DFT results

Task: estimate the PBEsol result for orthorhombic Bi2O5Si in Cmc2_1, no. 36 (biaxially strained by -1% in the (100) plane).
Answer: lowest optical phonon at the zone centre (negative if imaginary) 60.46 cm⁻¹, mean electronic relative permittivity 5.041 and long-wavelength refractive index (mean over directions) 2.245

Q: What does r²SCAN give for the Pd-Ag-Zn compound PdAgZn in I4mm, no. 107?
A: The lowest optical phonon at the zone centre (negative if imaginary) is 108.0 cm⁻¹.